Relaxed structures from a DFT study of these cases:
- interstitial Cl in Ni2Al3 (P-3m1)
- a neutral Al vacancy in Ni2Al3 (P-3m1); the lowest of the inequivalent Al sites
- Cl trapped at a vacancy of Al in Ni2Al3 (P-3m1); the lowest of the inequivalent Al sites
- a neutral Ni vacancy in Ni2Al3 (P-3m1)
- Cl trapped at a vacancy of Ni in Ni2Al3 (P-3m1)
- Cl migration by the interstitial mechanism in Ni2Al3 (P-3m1)

They can include metastable forms, forms that only their symmetry keeps from distorting, and reference structures, such as a clean host or a free molecule. Many lattices were held, and may come from another functional. Learned potentials proposed many of the starting structures, and made any amorphous part.

A supercell (54 Al, 1 Cl and 36 Ni atoms), relaxed in r2SCAN:
91
Lattice="-6.0015 3.465 -9.7319 -6.0015 -3.465 9.7319 0 6.93 9.7319" pbc="T T T"
Al -6.043 3.453 -4.627
Ni -8.032 2.289 -4.147
Ni -4.017 2.265 -4.118
Ni -6.092 5.828 -4.064
Al -10.01 1.16 -3.189
Al -2.001 1.153 -3.156
Al -3.997 4.619 -3.164
Al -7.989 2.32 -1.721
Al -3.999 2.32 -1.71
Al -5.988 5.768 -1.686
Ni -10.013 1.162 -0.834
Ni -5.982 1.162 -0.731
Ni -2.002 1.161 -0.725
Ni -8.001 4.615 -0.704
Ni -3.997 4.619 -0.704
Ni -5.995 8.089 -0.704
Al -5.993 3.47 0.007
Al -2.005 3.468 -0.007
Al -7.996 6.928 -0.001
Al -4 6.922 0.007
Ni -7.975 2.265 0.733
Ni -3.989 2.305 0.717
Ni -6.007 5.78 0.727
Al -9.936 1.117 1.412
Al -5.89 1.15 1.677
Al -2.039 1.099 1.686
Al -8.009 4.632 1.708
Al -4.002 4.621 1.718
Al -6.014 8.087 1.709
Ni -7.894 -0.063 2.34
Al -0.392 2.537 3.086
Al -3.991 2.319 3.171
Al -7.844 2.382 3.153
Al -6.004 5.777 3.161
Al -3.983 9.067 3.153
Cl -10.453 1.413 3.482
Ni -6.052 1.121 4.132
Ni -1.999 1.164 4.183
Ni -8.029 4.576 4.156
Ni -4.007 4.623 4.163
Ni -5.975 8.131 4.157
Al -7.987 6.922 4.84
Al -4.009 0.005 4.854
Al -5.982 3.469 4.899
Al -3.994 6.911 4.899
Al -8.051 0.029 4.952
Al -2.053 3.496 4.965
Al -10.012 3.509 5.103
Ni -6.005 -1.152 5.576
Ni -7.971 2.348 5.614
Ni -4.018 2.3 5.593
Ni -9.999 5.813 5.585
Ni -6.005 5.777 5.575
Ni -1.999 5.795 5.593
Al -6 1.158 6.577
Al -2.058 1.154 6.608
Al -4.012 4.627 6.587
Al -7.965 4.656 6.59
Al -0.027 4.671 6.608
Al -6.013 8.036 6.59
Al -6.02 -1.144 7.993
Al -8.008 2.305 8.023
Al -4.022 2.314 8.031
Al -10.004 5.76 8.011
Al -5.973 5.76 8.025
Al -2.013 5.792 8.03
Ni -6.008 1.155 9.007
Ni -7.998 4.601 9.001
Ni -3.993 4.617 9.019
Al -7.972 6.913 9.574
Al -4.002 0.003 9.711
Al -5.987 3.461 9.706
Al -3.99 6.921 9.706
Ni -6.028 -1.139 10.401
Ni -7.99 2.303 10.449
Ni -3.987 2.306 10.444
Ni -6.007 5.779 10.447
Ni -1.989 5.767 10.444
Ni -9.949 5.775 10.465
Al -5.972 1.216 11.418
Al -7.94 4.526 11.409
Al -3.974 4.606 11.436
Al -8.005 2.297 12.903
Al -3.998 2.292 12.9
Al -5.918 5.727 12.899
Al -1.983 5.783 12.901
Ni -6.007 1.15 13.914
Ni -3.987 4.613 13.869
Ni -7.998 4.681 13.864
Al -6.009 3.471 14.585
Al -6.004 3.466 19.443

A supercell (54 Al, 1 Cl and 36 Ni atoms), relaxed in r2SCAN:
91
Lattice="-6.0015 3.465 -9.7319 -6.0015 -3.465 9.7319 0 6.93 9.7319" pbc="T T T"
Al -6.003 3.47 -4.848
Ni -7.997 2.309 -4.16
Ni -3.999 2.316 -4.151
Ni -6.001 5.778 -4.16
Al -9.986 1.149 -3.156
Al -6.003 1.15 -3.157
Al -7.998 4.614 -3.151
Al -4.005 4.626 -3.157
Al -6.005 8.093 -3.151
Al -1.992 1.147 -3.149
Al -7.981 2.348 -1.727
Al -3.98 2.316 -1.723
Al -5.99 5.773 -1.715
Ni -10.009 1.154 -0.751
Ni -5.958 1.155 -0.754
Ni -1.982 1.153 -0.712
Ni -7.983 4.619 -0.716
Ni -3.992 4.622 -0.718
Ni -6.002 8.072 -0.718
Al -5.986 3.468 -0.013
Al -8.003 6.928 0.005
Al -4.005 6.932 -0.006
Ni -7.903 2.241 0.719
Ni -3.992 2.315 0.702
Ni -6 5.774 0.709
Al -2.072 1.111 1.696
Al -5.867 1.177 1.691
Al -8.004 4.643 1.69
Al -4.005 4.624 1.707
Al -6.026 8.073 1.691
Al -8.314 0.169 2.143
Cl -10.442 1.94 2.181
Al -3.98 2.348 3.179
Al -7.781 2.473 3.195
Al -0.369 2.513 3.193
Al -6 5.77 3.156
Al -2.032 5.75 3.184
Al -4.088 9.057 3.18
Ni -9.892 1.063 4.161
Ni -5.975 1.151 4.162
Ni -2.014 1.153 4.159
Ni -7.997 4.63 4.157
Ni -4.003 4.626 4.16
Ni -6.02 8.071 4.157
Al -3.993 -0.006 4.871
Al -10.006 3.474 4.932
Al -5.973 3.475 4.946
Al -8.011 6.931 4.871
Al -3.999 6.921 4.909
Al -7.963 -0.008 4.973
Al -2.037 3.49 5.014
Ni -5.984 -1.164 5.586
Ni -7.997 2.32 5.582
Ni -3.992 2.303 5.604
Ni -10.008 5.782 5.577
Ni -6.006 5.78 5.579
Ni -1.998 5.786 5.603
Al -5.983 1.149 6.592
Al -7.999 4.638 6.582
Al -4 4.637 6.586
Al -5.997 -1.169 8.01
Al -7.998 2.3 8.007
Al -3.993 2.333 8.02
Al -10.042 5.742 8.011
Al -5.955 5.752 8.007
Al -1.993 5.777 8.029
Ni -5.995 1.154 9.02
Ni -7.994 4.595 8.987
Ni -3.997 4.618 9.02
Al -7.992 6.928 9.333
Al -3.974 0.014 9.593
Al -8.004 0.005 9.728
Al -5.995 3.478 9.694
Al -11.977 6.901 9.725
Al -3.996 6.919 9.698
Ni -6.057 -1.146 10.414
Ni -8.011 2.311 10.43
Ni -4.003 2.301 10.444
Ni -2.002 5.769 10.445
Ni -9.906 5.767 10.463
Ni -6.08 5.823 10.466
Al -6.03 1.273 11.427
Al -7.97 4.494 11.426
Al -4.014 4.618 11.435
Al -3.994 2.306 12.889
Al -5.975 5.763 12.9
Al -2.007 5.756 12.886
Ni -6.024 1.172 13.895
Ni -8 4.634 13.877
Ni -4.006 4.618 13.876
Al -6.005 3.47 14.594

A supercell (54 Al, 1 Cl and 36 Ni atoms), relaxed in r2SCAN:
91
Lattice="-6.0015 3.465 -9.7319 -6.0015 -3.465 9.7319 0 6.93 9.7319" pbc="T T T"
Al -5.988 3.482 -4.881
Ni -8.003 2.338 -4.158
Ni -4.006 2.308 -4.156
Ni -5.975 5.793 -4.17
Al -6.012 1.162 -3.166
Al -7.988 4.625 -3.161
Al -10.011 1.181 -3.145
Al -2.013 1.155 -3.147
Al -4.001 4.595 -3.143
Al -5.995 8.117 -3.135
Al -8.023 2.327 -1.721
Al -4.035 2.318 -1.731
Al -5.998 5.785 -1.719
Ni -6.05 1.162 -0.752
Ni -2.033 1.139 -0.696
Ni -10.03 1.169 -0.707
Ni -8.003 4.626 -0.722
Ni -4.023 4.618 -0.716
Ni -6 8.088 -0.71
Al -0.024 -0.004 0.016
Al -9.989 3.491 0.019
Al -6.027 3.472 -0.009
Al -7.989 6.918 -0.016
Al -4.002 6.924 -0.002
Ni -8 2.309 0.704
Ni -4.092 2.28 0.679
Ni -5.998 5.771 0.712
Al -2.677 0.724 1.718
Al -9.893 1.066 1.688
Al -6.049 1.111 1.685
Al -7.993 4.627 1.708
Al -3.998 4.625 1.698
Al -5.981 8.064 1.705
Cl -1.381 2.388 2.434
Al -11.293 2.68 3.147
Al -7.996 2.342 3.169
Al -4.221 2.378 3.172
Al -9.944 5.794 3.181
Al -5.998 5.765 3.158
Al -7.983 9.098 3.179
Ni -9.953 1.148 4.173
Ni -2.079 1.109 4.158
Ni -6.049 1.155 4.169
Ni -8 4.627 4.162
Ni -4.001 4.61 4.152
Ni -5.995 8.077 4.151
Al -4.033 -0.001 4.847
Al -8.002 -0.019 4.881
Al -6.018 3.472 4.93
Al -7.995 6.936 4.908
Al -3.999 6.925 4.869
Al -1.989 3.496 5.006
Al -9.937 3.513 5.149
Ni -6.009 -1.153 5.588
Ni -7.988 2.296 5.606
Ni -3.997 2.315 5.574
Ni -9.987 5.82 5.618
Ni -5.998 5.779 5.58
Ni -1.991 5.791 5.582
Al -5.998 1.144 6.593
Al -7.978 4.649 6.596
Al -4.016 4.636 6.58
Al -6.016 -1.166 8.027
Al -8.013 2.33 8.018
Al -3.996 2.299 8.006
Al -10.007 5.786 8.032
Al -6.042 5.767 8.002
Al -1.983 5.761 8.009
Ni -6.011 1.152 9.024
Ni -8.011 4.618 9.019
Ni -3.999 4.6 8.992
Al -4.078 6.895 9.45
Al -8.038 0.003 9.593
Al -6.003 3.482 9.667
Al -8.014 6.925 9.691
Ni -5.924 -1.111 10.44
Ni -7.997 2.303 10.446
Ni -3.98 2.349 10.429
Ni -2.022 5.726 10.425
Ni -10.003 5.764 10.447
Ni -6.012 5.775 10.437
Al -5.953 1.38 11.426
Al -7.999 4.61 11.44
Al -4.035 4.629 11.43
Al -8.012 2.307 12.9
Al -9.999 5.745 12.893
Al -6.016 5.769 12.89
Ni -5.933 1.218 13.918
Ni -8.003 4.613 13.886
Ni -4.004 4.616 13.895
Al -5.998 3.489 14.607

A supercell (54 Al, 1 Cl and 36 Ni atoms), relaxed in r2SCAN:
91
Lattice="-6.0015 3.465 -9.7319 -6.0015 -3.465 9.7319 0 6.93 9.7319" pbc="T T T"
Al -6.058 3.442 -4.805
Ni -8.018 2.294 -4.152
Ni -4.033 2.345 -4.166
Ni -6.015 5.782 -4.153
Al -6.008 1.143 -3.159
Al -10.004 1.156 -3.164
Al -8.018 4.604 -3.153
Al -5.995 8.108 -3.153
Al -4.163 4.708 -3.009
Al -8.001 2.316 -1.72
Al -4.011 2.3 -1.699
Al -6.087 5.825 -1.672
Ni -10.006 1.157 -0.752
Ni -5.995 1.161 -0.737
Ni -1.999 1.154 -0.718
Ni -8.004 4.618 -0.71
Ni -4.006 4.624 -0.68
Ni -6.001 8.089 -0.71
Al -6.009 3.468 0.011
Al -4.007 6.937 0.013
Al -8.009 6.935 0.055
Ni -8.002 2.282 0.711
Ni -4 2.309 0.721
Ni -6.003 5.777 0.726
Al -10.053 1.184 1.612
Al -5.939 1.149 1.673
Al -2.012 1.152 1.71
Al -3.999 4.619 1.726
Al -8.015 4.661 1.697
Al -6.042 8.077 1.698
Ni -8.047 0.028 2.4
Al -7.827 2.449 3.096
Al -4.031 9.017 3.1
Al -4.007 2.313 3.164
Al -5.992 5.769 3.157
Ni -6.012 1.144 4.128
Ni -8.002 4.629 4.142
Ni -6.014 8.077 4.14
Al -9.739 1 4.181
Ni -1.991 1.164 4.151
Ni -3.994 4.615 4.159
Al -3.991 0.007 4.844
Al -10.012 3.524 4.929
Al -5.989 3.468 4.892
Al -2.005 3.467 4.854
Al -8.004 6.929 4.855
Al -3.997 6.918 4.892
Ni -5.974 -1.172 5.588
Ni -8.047 2.317 5.566
Ni -3.979 2.319 5.591
Ni -9.997 5.796 5.579
Ni -6.006 5.778 5.58
Ni -1.998 5.75 5.589
Cl -7.87 -0.034 5.727
Al -5.846 1.237 6.639
Al -7.995 4.631 6.574
Al -4.014 4.628 6.578
Al -1.999 7.922 6.628
Al -5.981 -1.169 8.042
Al -8 2.329 8.038
Al -10.007 5.771 8.013
Al -5.993 5.77 8.016
Al -3.935 2.353 8.055
Al -2.005 5.704 8.052
Ni -6 1.155 9.015
Ni -8.004 4.614 8.997
Ni -4.004 4.623 9.023
Al -7.999 6.929 9.63
Al -8.003 0 9.728
Al -3.997 0.008 9.72
Al -5.998 3.468 9.723
Al -4.001 6.927 9.722
Al -0.004 6.923 9.721
Ni -6.005 -1.153 10.449
Ni -9.978 5.79 10.445
Ni -6.028 5.791 10.442
Ni -8.001 2.309 10.453
Ni -4.01 2.311 10.453
Ni -2.005 5.783 10.451
Al -6.005 1.166 11.443
Al -7.966 4.568 11.407
Al -4.006 4.624 11.438
Al -6.029 -1.141 12.878
Al -8.008 2.311 12.895
Al -4.009 2.314 12.885
Al -5.961 5.748 12.878
Al -2.009 5.78 12.884
Ni -6.004 1.14 13.883
Ni -7.998 4.628 13.858
Ni -4.005 4.622 13.877
Al -6.004 3.453 14.575

A supercell (54 Al, 1 Cl and 36 Ni atoms), relaxed in r2SCAN:
91
Lattice="-6.0015 3.465 -9.7319 -6.0015 -3.465 9.7319 0 6.93 9.7319" pbc="T T T"
Al -6.031 3.417 -4.859
Ni -8.016 2.302 -4.146
Ni -4.01 2.284 -4.127
Ni -6.016 5.741 -4.102
Al -10.015 1.158 -3.159
Al -5.992 1.153 -3.151
Al -7.994 4.557 -3.158
Al -2.014 1.142 -3.142
Al -3.976 4.634 -3.12
Al -7.983 2.281 -1.714
Al -4.008 2.312 -1.706
Al -5.987 5.787 -1.71
Ni -7.969 4.626 -0.759
Ni -10.008 1.153 -0.732
Ni -6.008 1.153 -0.718
Ni -2.003 1.15 -0.727
Ni -4.001 4.631 -0.711
Ni -5.983 8.086 -0.703
Al -8.001 0.008 0.013
Al -5.98 3.449 -0.016
Al -7.982 6.935 -0.033
Ni -8.028 2.33 0.718
Ni -3.958 2.31 0.727
Ni -5.974 5.774 0.728
Al -7.875 4.685 1.636
Al -2.007 0.983 1.678
Al -10.023 1.078 1.674
Al -5.959 1.122 1.674
Al -3.998 4.622 1.7
Al -5.996 8.087 1.715
Ni -9.825 3.596 2.175
Al -1.7 3.251 2.69
Al -7.957 2.037 3.114
Al -4.101 2.257 3.17
Al -5.948 5.779 3.178
Cl -11.2 2.673 3.619
Ni -5.995 1.132 4.148
Ni -2.056 1.209 4.138
Ni -3.949 4.573 4.135
Ni -9.947 1.026 4.235
Al -8.504 4.312 4.248
Ni -6.012 8.043 4.156
Al -3.999 -0.008 4.863
Al -5.989 3.461 4.93
Al -8.007 6.936 4.925
Al -4.003 6.919 4.886
Al -7.987 -0.033 4.957
Al -2.043 3.465 5.273
Ni -5.993 -1.158 5.585
Ni -7.984 2.326 5.562
Ni -4.03 2.288 5.603
Ni -9.98 5.774 5.557
Ni -6.017 5.769 5.592
Ni -2.017 5.788 5.616
Al -6.004 1.148 6.571
Al -11.916 4.636 6.595
Al -4.052 4.662 6.598
Al -7.999 4.626 6.677
Al -6.022 -1.167 8.009
Al -8.002 2.324 8.011
Al -3.981 2.344 7.998
Al -9.998 5.791 8.027
Al -6.011 5.793 8.036
Al -1.975 5.755 8.018
Ni -6.003 1.188 8.955
Ni -8.005 4.638 9.04
Ni -3.992 4.62 9.017
Al -4.001 0.01 9.522
Al -7.996 0.01 9.629
Al -6.002 -3.448 9.724
Al -9.993 3.475 9.726
Al -5.994 3.496 9.689
Al -3.994 6.929 9.691
Ni -6.017 -1.078 10.434
Ni -8.007 2.322 10.434
Ni -3.968 2.304 10.428
Ni -10.007 5.771 10.447
Ni -5.995 5.784 10.441
Ni -1.988 5.75 10.432
Al -5.978 1.326 11.323
Al -7.996 4.645 11.444
Al -3.989 4.681 11.418
Al -8.014 2.414 12.904
Al -4.161 2.485 12.854
Al -1.992 5.741 12.904
Al -10 5.751 12.905
Al -6.012 5.762 12.892
Ni -6.126 1.187 13.889
Ni -8.004 4.618 13.898
Ni -4.002 4.637 13.874
Al -6.011 3.468 14.66

A supercell (54 Al, 1 Cl and 36 Ni atoms), relaxed in r2SCAN:
91
Lattice="-6.0015 3.465 -9.7319 -6.0015 -3.465 9.7319 0 6.93 9.7319" pbc="T T T"
Cl -5.95 4.738 -6.599
Al -5.999 3.381 -4.577
Ni -8.022 2.298 -4.157
Ni -3.982 2.302 -4.148
Ni -5.971 5.782 -4.14
Al -10.023 1.174 -3.151
Al -8.03 4.584 -3.154
Al -1.988 1.164 -3.147
Al -8.003 2.304 -1.72
Al -4.016 2.32 -1.725
Al -6 5.778 -1.72
Ni -10.019 1.149 -0.716
Ni -2 1.144 -0.724
Ni -6.021 1.157 -0.73
Ni -7.988 4.63 -0.741
Ni -4.01 4.633 -0.727
Ni -5.989 8.072 -0.716
Al -6.003 3.469 -0.027
Al -7.989 6.929 -0.022
Ni -4.015 2.326 0.701
Ni -8.011 2.352 0.721
Ni -5.997 5.779 0.734
Al -2.254 0.969 1.644
Al -9.847 1.081 1.661
Al -6.02 1.127 1.685
Al -4.028 4.649 1.686
Al -7.936 4.664 1.688
Al -5.99 8.101 1.712
Ni -9.933 3.493 2.359
Al -1.773 3.337 2.624
Al -7.948 2.304 3.184
Al -4.143 2.291 3.169
Al -5.942 5.803 3.174
Al -8.019 9.145 3.172
Ni -2.065 1.226 4.109
Ni -3.946 4.58 4.129
Ni -9.946 1.207 4.159
Ni -6.021 1.18 4.151
Ni -6.008 8.069 4.171
Al -7.999 -0.009 4.864
Al -4.01 -0.009 4.852
Al -9.912 3.543 4.877
Al -6.04 3.504 4.92
Al -7.993 6.866 4.912
Al -3.989 6.924 4.884
Al -2.005 3.485 5.212
Ni -6.002 -1.159 5.573
Ni -7.986 2.281 5.602
Ni -4.023 2.304 5.592
Ni -10.02 5.813 5.606
Ni -5.975 5.781 5.593
Ni -1.992 5.797 5.603
Al -8.008 4.617 6.497
Al -5.998 1.135 6.575
Al -9.97 1.174 6.587
Al -4.028 4.647 6.587
Al -11.952 4.656 6.575
Al -5.998 8.021 6.598
Al -6.003 -1.158 8.026
Al -3.993 2.324 8.008
Al -8.001 2.35 8.014
Al -6.035 5.736 8.018
Al -9.979 5.766 8.022
Al -1.985 5.754 8.015
Ni -6.004 1.181 8.977
Ni -8.005 4.621 9.006
Ni -3.995 4.606 9.014
Al -8.008 0 9.597
Al -4.011 0 9.62
Al -4.037 6.914 9.63
Al -9.992 3.47 9.734
Al -5.998 3.476 9.708
Al -7.99 6.929 9.681
Ni -3.961 2.293 10.446
Ni -6.003 5.774 10.436
Ni -2.008 5.754 10.438
Ni -6.041 -1.084 10.473
Ni -7.993 2.279 10.457
Ni -9.998 5.788 10.453
Al -5.923 1.301 11.378
Al -7.983 4.643 11.421
Al -4.018 4.619 11.429
Al -8.005 2.434 12.906
Al -3.99 2.35 12.923
Al -9.97 5.71 12.903
Al -5.994 5.774 12.888
Ni -6.025 1.109 13.83
Ni -7.991 4.623 13.897
Ni -3.985 4.587 13.881
Al -6.002 3.458 14.596
Al -6.008 3.463 19.431

A supercell (54 Al, 1 Cl and 36 Ni atoms), relaxed in r2SCAN:
91
Lattice="-6.0015 3.465 -9.7319 -6.0015 -3.465 9.7319 0 6.93 9.7319" pbc="T T T"
Al -6.032 3.447 -4.645
Ni -8.028 2.3 -4.158
Ni -4 2.246 -4.105
Ni -6.025 5.824 -4.098
Al -10.002 1.156 -3.211
Al -4 4.551 -3.168
Al -7.983 2.315 -1.737
Al -3.999 2.301 -1.692
Al -6.053 5.733 -1.683
Ni -10.002 1.163 -0.868
Ni -5.998 1.15 -0.712
Ni -2.001 1.149 -0.712
Ni -7.999 4.618 -0.718
Ni -4 4.65 -0.716
Ni -5.956 8.058 -0.733
Al -5.986 3.463 0.004
Al -2.013 3.463 0.005
Al -4 6.915 0.117
Ni -7.99 2.32 0.691
Ni -4 2.291 0.727
Ni -6.017 5.769 0.736
Al -9.997 1.169 1.345
Al -5.981 1.115 1.692
Al -2.019 1.115 1.692
Al -4 4.602 1.721
Al -8.027 4.661 1.691
Al -6.051 8.085 1.696
Al -7.767 2.444 3.115
Al -0.238 2.445 3.114
Al -4.001 8.972 3.127
Al -4.001 2.313 3.161
Al -5.994 5.777 3.161
Cl -10.017 1.141 3.467
Ni -8.01 4.594 4.138
Ni -6.043 1.152 4.154
Ni -1.96 1.152 4.155
Ni -4.001 4.62 4.161
Ni -5.98 8.116 4.162
Al -4.001 0.008 4.838
Al -7.999 6.929 4.836
Al -10.002 3.507 4.902
Al -5.971 3.478 4.927
Al -2.031 3.478 4.927
Al -4 6.891 4.927
Al -7.971 -0.016 5.082
Ni -5.975 -1.165 5.573
Ni -4.001 2.294 5.575
Ni -7.979 2.359 5.632
Ni -10.002 5.777 5.584
Ni -6.013 5.777 5.582
Ni -1.987 5.778 5.582
Al -5.956 1.161 6.585
Al -2.046 1.162 6.586
Al -4 4.621 6.586
Al -7.957 4.669 6.569
Al -0.043 4.669 6.569
Al -6.01 8.039 6.595
Al -1.989 8.04 6.595
Ni -10.002 3.431 7.333
Al -6.018 -1.15 7.995
Al -7.948 2.268 8.049
Al -4.001 2.329 8.027
Al -10.002 5.822 8.018
Al -5.995 5.758 8.031
Al -2.005 5.759 8.031
Ni -6.003 1.153 9.013
Ni -8.045 4.592 8.998
Ni -4 4.62 9.019
Al -4 0.02 9.68
Al -6.003 3.469 9.718
Al -1.997 3.469 9.717
Al -7.986 6.915 9.685
Al -3.999 6.924 9.701
Al -0.013 6.915 9.688
Ni -6.011 -1.145 10.422
Ni -4 2.314 10.437
Ni -10.001 5.77 10.448
Ni -5.994 5.771 10.445
Ni -2.004 5.771 10.445
Ni -7.985 2.304 10.467
Al -5.974 1.195 11.423
Al -7.95 4.62 11.428
Al -3.999 4.619 11.438
Al -8.008 2.312 12.892
Al -4 2.326 12.886
Al -6.014 5.775 12.894
Al -1.985 5.775 12.895
Ni -5.992 1.13 13.869
Ni -4 4.63 13.856
Ni -8.022 4.652 13.893
Al -6.004 3.465 14.567

A supercell (53 Al, 1 Cl and 36 Ni atoms), relaxed in r2SCAN:
90
Lattice="-6.0015 3.465 -9.7319 -6.0015 -3.465 9.7319 0 6.93 9.7319" pbc="T T T"
Al -6.03 3.444 -9.62
Al -6.009 3.475 -4.88
Ni -8.003 2.308 -4.155
Ni -4.013 2.386 -4.16
Ni -6.004 5.78 -4.157
Al -10.017 1.166 -3.163
Al -5.989 1.166 -3.163
Al -8.004 4.615 -3.157
Al -4.056 4.686 -3.191
Al -5.941 8.041 -3.156
Al -8.003 2.293 -1.716
Al -4.054 2.343 -1.723
Al -6.014 5.765 -1.694
Ni -10.058 1.148 -0.721
Ni -5.949 1.148 -0.721
Ni -8.004 4.606 -0.71
Ni -3.947 4.595 -0.731
Ni -6.002 8.073 -0.687
Al -8.003 0.011 -0.014
Al -2.002 3.373 0.041
Al -6.005 3.468 0.002
Al -3.975 -0.021 0.112
Al -8.003 6.855 0.138
Ni -8.004 2.3 0.699
Ni -4.026 2.297 0.711
Ni -5.976 5.755 0.724
Al -2.002 1.135 1.631
Al -9.987 1.161 1.707
Al -6.019 1.16 1.707
Al -8.003 4.583 1.716
Al -3.986 4.612 1.714
Al -5.975 8.062 1.735
Al -3.973 2.311 3.143
Al -8.003 2.309 3.152
Al -6.003 5.765 3.158
Ni -10.014 1.185 4.119
Ni -5.992 1.185 4.119
Ni -2.002 1.167 4.146
Ni -8.003 4.621 4.144
Ni -3.99 4.638 4.165
Ni -6.007 8.096 4.153
Al -8.003 0.001 4.802
Al -10.002 3.479 4.842
Al -6.004 3.478 4.843
Al -4.012 6.967 4.806
Al -3.997 0.01 4.851
Al -2.002 3.482 4.889
Al -8.003 6.932 4.876
Ni -5.992 -1.079 5.572
Ni -8.003 2.309 5.579
Ni -4.002 2.315 5.575
Ni -10.014 5.791 5.581
Ni -5.992 5.791 5.581
Ni -2.001 5.795 5.611
Al -5.949 1.22 6.541
Al -8.003 4.649 6.568
Al -4.063 4.576 6.576
Ni -8.003 0.143 7.273
Cl -2.001 7.465 7.269
Al -5.95 -1.122 8.009
Al -3.992 2.3 8.038
Al -8.003 2.413 8.033
Al -10.009 5.786 8.031
Al -5.997 5.786 8.031
Al -2.001 5.396 8.095
Ni -6.058 1.13 9.001
Ni -8.003 4.633 9.014
Ni -4.003 4.608 9.045
Al -4 0.003 9.734
Al -9.997 3.458 9.73
Al -6.009 3.458 9.731
Ni -5.979 -1.168 10.444
Ni -8.003 2.304 10.456
Ni -4.029 2.291 10.456
Ni -2.002 5.698 10.495
Ni -9.987 5.767 10.451
Ni -6.02 5.767 10.451
Al -6.019 1.148 11.447
Al -8.003 4.619 11.444
Al -4.029 4.597 11.467
Al -6.032 -1.154 12.875
Al -8.004 2.319 12.898
Al -4.001 2.301 12.89
Al -10.002 5.796 12.884
Al -6.004 5.796 12.884
Al -2.002 5.793 12.89
Ni -6.014 1.173 13.897
Ni -8.003 4.622 13.859
Ni -3.997 4.631 13.885
Al -5.992 3.502 14.538

A supercell (53 Al, 1 Cl and 36 Ni atoms), relaxed in r2SCAN:
90
Lattice="-6.0015 3.465 -9.7319 -6.0015 -3.465 9.7319 0 6.93 9.7319" pbc="T T T"
Al -6.005 3.473 -4.874
Ni -8.003 2.31 -4.156
Ni -4.047 2.332 -4.172
Ni -5.996 5.779 -4.152
Al -6.028 1.148 -3.164
Al -10.012 1.153 -3.164
Al -8.002 4.621 -3.156
Al -3.992 4.638 -3.163
Al -5.977 8.08 -3.162
Al -8.01 2.31 -1.713
Al -4.138 2.402 -1.686
Al -6.005 5.772 -1.711
Ni -10.008 1.154 -0.717
Ni -6 1.16 -0.714
Ni -8.007 4.617 -0.717
Ni -4.003 4.629 -0.71
Ni -5.998 8.08 -0.711
Ni -1.989 1.162 -0.617
Al -8.004 0.001 -0.006
Al -10.003 3.465 0.004
Al -2.005 3.475 0.013
Al -5.995 10.386 0.021
Al -4.019 -0.012 0.081
Al -6.022 3.479 0.054
Al -8.002 6.902 0.068
Ni -8.008 2.305 0.712
Ni -4.007 2.31 0.714
Ni -5.996 5.778 0.716
Al -10.005 1.162 1.707
Al -6.012 1.161 1.713
Al -2 1.156 1.74
Al -8.02 4.607 1.709
Al -3.996 4.628 1.714
Al -5.991 8.086 1.715
Al -6.032 5.759 3.141
Al -8 2.309 3.154
Al -4.002 2.319 3.151
Ni -9.995 1.163 4.142
Ni -5.997 1.168 4.137
Ni -8.004 4.619 4.145
Ni -4 4.619 4.147
Ni -6.007 8.09 4.144
Ni -1.998 1.16 4.154
Al -4.028 6.921 4.696
Al -3.986 0.01 4.843
Al -7.986 -0.004 4.871
Al -10 3.468 4.862
Al -6.004 3.466 4.859
Al -1.997 3.465 4.866
Al -8.002 6.928 4.863
Ni -5.934 -1.114 5.539
Ni -8 2.316 5.577
Ni -4.003 2.309 5.576
Ni -2.006 5.743 5.569
Ni -9.998 5.776 5.577
Ni -5.992 5.78 5.576
Al -6.009 1.153 6.568
Al -7.995 4.625 6.572
Al -4.031 4.591 6.569
Cl -2.392 7.784 6.964
Al -5.959 -1.126 8.004
Al -7.997 2.321 8.018
Al -4.004 2.3 8.021
Al -9.992 5.777 8.018
Al -5.996 5.781 8.024
Al -1.996 5.586 8.057
Ni -6.006 1.154 9.017
Ni -7.999 4.623 9.009
Ni -3.998 4.616 9.019
Al -9.998 3.469 9.728
Al -6.003 3.464 9.726
Ni -6.006 -1.157 10.438
Ni -8 2.315 10.442
Ni -4.01 2.308 10.446
Ni -9.997 5.776 10.442
Ni -2.003 5.768 10.45
Ni -6.016 5.768 10.45
Al -6 1.152 11.44
Al -8.009 4.617 11.434
Al -4.005 4.609 11.446
Al -5.999 -1.15 12.886
Al -7.983 2.308 12.877
Al -3.997 2.312 12.885
Al -9.995 5.798 12.876
Al -5.994 5.784 12.876
Al -1.996 5.771 12.884
Ni -7.997 4.624 13.848
Ni -5.996 1.163 13.879
Ni -3.987 4.621 13.87
Al -5.991 3.486 14.582
